Crystal  Case  Theory  Remark  Result
unpassivated Si(100) reconstructed into asymmetric dimers with p(2×2) periodicity  band of the antisymmetric C-H stretch of CH3 bonded to N (the lower in wavenumber of 2 such; one mode per cell) at the reacting site after the step Hf(NEtMe)4 → Hf(NEtMe)3* + NEtMe*, simulation cell of 1.2 nm²  r²SCAN+rVV10  not checked against measurements; this method's intensities are noisy on Si and Ge, and weak ones by twofold or more; the product may have lower forms  infrared intensity (per cell, field normal to the surface) 9.6 km/mol
amorphous SiO2 with 4.1 OH/nm²  band of the Si-O stretch of OH bonded to Si (mixed with the motion of the slab's own bonds; the lower in wavenumber of 2 such; one mode per cell) at the reacting site before the step O-H* + O-Hf(C5H5)(NMe2)2* → (O)2Hf(C5H5)(NMe2)* + HNMe2 (earlier: HfCp(NMe2)3 binds at O-H and loses NMe2 as HNMe2), simulation cell of 1.5 nm²  r²SCAN+rVV10  not checked against measurements; one small patch, and a learned potential made the glass  infrared intensity (per cell, field normal to the surface) 1.3 km/mol
β-Si3N4(10-10) covered with NH2 (4.5 nm⁻²) and NH (4.5 nm⁻²)  band of the symmetric N-H stretch of hydrogen-bonded NH2 bonded to Si (6 modes per cell), simulation cell of 1.3 nm²  DFT (PBEsol)  not checked against measurements; rough, from few k-points  infrared intensity (per cell, summed over both in-plane directions) 1700 km/mol
hydroxylated α-Al2O3(0001), with 15.3 bridging OH per nm²  band of the antisymmetric C-H stretch of CH3 bonded to O (5 modes per cell) at the reacting site after the step O-H* + Hf(OMe)4 → O-Hf(OMe)3* + MeOH, 1.4 nm² cell  DFT (PBEsol)  not checked against measurements; the product may have lower forms  infrared intensity (per cell, field normal to the surface) 45 km/mol